Computed values

r2SCAN+rVV10 gives Cs₂CaThTe₄ [No. 10] a size of the Th NMR quadrupolar coupling CQ of 1007 MHz and a highest-frequency Th NQR line of 285 MHz.